Formula  System  Theory  Remark  ¹¹⁵In nuclear quadrupole coupling constant (C_Q) [MHz]
amorphous InGaZnO$_4$ quenched at 3 K/ps  In atom (bonded to 5 O; 2.50 Å from the defect) (the lower in coupling of 2 such) at an O vacancy holding two H (charge +2; as one H on metal and a hydroxyl; the missing O was bonded to 2 In and 1 Zn; nearest metals In at 2.1 Å, Zn at 2.1 Å, In at 2.2 Å, Ga at 2.9 Å and Zn at 3.4 Å)  HSE06 on r²SCAN geometries  such values missed their lab check, which had only other elements; a learned potential made the glass  375